Q: What does DFT-r2SCAN give for an In interstitial in tantalum aluminum carbide Ta2AlC (P63/mmc) (remark: not checked against measurements; it pushes an atom of Al off its site)?
A: The heat of solution of In from bulk indium is 2.86 eV.

Task: estimate the DFT-HSE06 result for an O vacancy with added N near the interface of amorphous Al2O3 on bixbyite In2O3(001) (2.4 Å into the bixbyite In2O3 from interface 1) (remark: one site in one model; the defect moves or rebonds away from this site).
Answer: net spin magnetic moment in charge state +3 0.00 Bohr magnetons, length of the shortest bond formed by the N atom, with O, charge state +3 1.415 Å and intrinsic atomic orbital (IAO) partial charge of N in charge state +3 -0.13 e

Task: estimate the RPBE on rescaled r2SCAN geometries result for P trapped at a vacancy of Ta in TaN (P-6m2) (remark: not checked against measurements; the small cell strains the interstitial, raising its energy).
Answer: base-10 logarithm of the number of vacancies per host atom needed to bind half of the phosphorus atoms at 100 °C -68.9, base-10 logarithm of the number of vacancies per host atom needed to bind half of the phosphorus atoms at 400 °C -38.6 and base-10 logarithm of the number of vacancies per host atom needed to bind half of the phosphorus atoms at 800 °C -24.5

Q: What does PBEsol on r2SCAN+rVV10 geometries give for an M-phase (P21/c) Hf0.5Zr0.5O2 (001) film with 6 layers of metal ions and vacuum on both sides (Hf and Zr in alternate planes, 2×1 cell, bare, doped with 2 Gd for Hf and 1 O vacancy per 53 Å² cell, dopants in the middle layers) (remark: not checked against measurements; its sign can depend on which middle layer the dopants took)?
A: The Δ(ΔE_vac) on doping (higher minus lower vacuum-level face of the undoped film) is -0.54 eV.